Simulation summary

With HSE06, we obtain for the point defect Ar_i in InAl3P4 in P-43m, no. 215 (ordered alloy) a nearest-neighbour distance dNN of Ar (neighbour: Al), charge +2 of 2.47 Å and a nearest-neighbour distance dNN of Ar (neighbour: Al), charge 0 of 2.55 Å.
Calculations on the point defect Ar_i in GaAl7N8 in Cm, no. 8 (ordered alloy) with r²SCAN (remark: this charge state isn't settled) yield a nearest-neighbour distance dNN of Ar (neighbour: Al), charge -2 of 2.09 Å.